Computed values

Task: estimate the HSE06 hybrid DFT result for AlInO3 in Pnma, #62.
Answer: theoretical VBM–CBM gap 4.21 eV

Q: What does HSE06 hybrid DFT give for a substitutional vanadium impurity at the molybdenum site in MoTa3AsP3 in Amm2, #38 (dopant: V, 25%)?
A: The DOS within ~0.4 eV of E_F is 0.253 states/eV per atom.